First-principles data

Zn₅S₂SeTe₂ [R3m] | PET-OMAD-S+D3(BJ) (machine-learned potential) | cell volume per atom 22.5 Å³ per atom
Ag₂Cu [P3̄m1], substitutional lithium impurity at the silver site (site 1 of 3), substituted fraction x = 1/24 | vdW-DF-cx (remark: doubtful: it includes the strain energy of another functional's geometry) | substitution energy -0.52 eV
Mo7RuN8 [P3m1], F substituting for N (site 4 of 4), 1 in 16 | HISS | mean density of states in a window of roughly ±0.4 eV centred on EF 0.260 states/eV per atom
CsNiF3 [R3m], Co substituting for Ni (site 1 of 2), 1 in 6 | PBEsol+DMFT | long-time d-shell moment in the paramagnet (maximum over sites) 2.919 Bohr magnetons | largest instantaneous d-shell moment m_inst 2.932 Bohr magnetons
KCN6O2 [P-1], (010) surface, 12.1 Å film | HSE | computed Eg^dir 4.614 eV
Ag₂TeS (100) [Cmc2₁], 8.9 Å thick film | SG4 | IP 4.76 eV
Nb₂Pt (101) [I4/mcm], 12.0 Å thick film | HISS | mean density of states in a window of roughly ±0.2 eV centred on EF 0.731 states/eV per atom
CaBi₂S₄ [R3̄m], 2D sheet, 2 layers thick | PBEsol+D3(BJ) | IP 6.24 eV
CuAuSn [I4/mmm], substitutional palladium impurity at the copper site, substituted fraction x = 1/10 | r²SCAN | unit-cell parameter a 4.118 Å | c 12.87 Å | average bond length at the dopant site (12 nearest neighbors) 2.842 Å | relative change in volume per atom 0.526 %
Ca2MgTe3 [Immm] | DSH | computed electronic band gap 2.66 eV
Ga6PAs5 [Pm], Sn substituting for As (site 3 of 5), 1 in 10 | GGA-PBEsol | substitution energy 1.48 eV
Pt5Zn3 [Cmmm], neutral Zn vacancy (next to 10 Pt and 2 Zn), 32-atom cell, Pt-rich | HSE (remark: doubtful: it includes the strain energy of another functional's geometry) | defect formation energy 1.12 eV
sodium nickel oxide (010) [Pmmn], 11.3 Å thick film | r²SCAN | vacuum work function 4.11 eV
Ba₁₂Sr₁₀CaMg [C2/m] | r²SCAN (remark: doubtful: the cell and its end members may not have kept one structure) | mixing enthalpy with respect to Immm Ba₆Sr₅Ca and Immm Ba₆Sr₅Mg 3.087 meV/atom
TiMo₂ (101̄1) [P3̄m1], 8.9 Å thick film | PET-MAD-S 1.6 (machine-learned potential) | surface energy σ 2.92 J/m^2
In₄AlPAs₄ [I4̄m2] | GGA-PBEsol | elastic-constant Debye temperature TD 268.8 K
MnFe₃Co (010) [Cm], 5.9 Å thick film | r²SCAN (remark: doubtful) | vacuum work function 4.66 eV
CoPt₄Ni₄ (100) [I4/mmm], 11.9 Å thick film | r²SCAN | computed electronic band gap 0.00 eV
RbBi2 [Fd-3m], neutral Ar interstitial, 24-atom cell, Bi-rich | optB88-vdW (remark: doubtful: it includes the strain energy of another functional's geometry) | defect formation energy 2.58 eV
Ti₂Co₂NiSi₄ (112̄0) [P3̄m1], 7.6 Å thick film | GGA-PBEsol | vacuum work function 4.47 eV
K₃CaHP₂O₈ [C2/m], neutral calcium-site vacancy, 60-atom supercell, referenced to the pure elements | r²SCAN | defect formation energy 10.71 eV
SrPtNiGa₂ [Cmme] | GGA-PBEsol | mean density of states in a window of roughly ±0.4 eV centred on EF 0.531 states/eV per atom
Cr₂Nb₂C₃Si [P3m1], substitutional manganese impurity at the chromium site (site 2 of 4), 25% Mn substitution | GGA-PBEsol | mean density of states in a window of roughly ±0.4 eV centred on EF 0.670 states/eV per atom | spin polarization near the Fermi level 16.66 % | M_tot per cell 5.298 Bohr magnetons | largest single-site spin moment (m_max) 2.013 Bohr magnetons
Cu₃Sn [P6₃/mmc], substitutional hafnium impurity at the copper site, substituted fraction x = 1/18 | WC | mean density of states in a window of roughly ±0.4 eV centred on EF 0.297 states/eV per atom
Sr2AgZn4Ga3 [P-4m2], neutral Ag-on-Zn antisite (site 3 of 3), 30-atom cell, from the pure elements | HSE (remark: doubtful: it includes the strain energy of another functional's geometry) | defect formation energy 0.21 eV
SrAu₄In [F4̄3m] | PET-OMat-S (machine-learned potential) | heat of formation -0.45 eV atom⁻¹
mercury tungstate [C2/c], substitutional aluminum impurity at the mercury site, substituted fraction x = 1/4 | DFT-LDA | computed max. energy gap near EF 2.247 eV | computed HOMO-LUMO energy gap ΔEHL 0.000 eV
Sr2Ni2Pd4Sn [C2] | GGA-PBEsol | longitudinal sound speed in the polycrystalline material 4.132 km/s | transverse elastic wave velocity in the polycrystal 1.923 km/s | elastic-constant Debye temperature TD 243.6 K
LaRh4Ge2 [P42/mnm] | PET-OMAD-S (machine-learned potential) | minimum optical phonon frequency ω_min at the Γ point (imaginary modes negative) 68.08 cm-1
Mg₂MnNi₃ (101̄0) [P6₃/mmc], 8.4 Å thick film | HISS | computed electronic band gap 0.00 eV
CoPdAu₂In [P3m1], neutral indium-on-gold antisite defect (11-fold site), 30-atom supercell, referenced to the pure elements | MACE-MPA-0 (machine-learned potential) | defect formation energy -0.01 eV
Ge₃Sb₂SeTe₅ [Cm], neutral germanium-site vacancy (site 1 of 3), 33 atoms/cell | HSEsol | mean density of states in a window of roughly ±0.4 eV centred on EF 0.233 states/eV per atom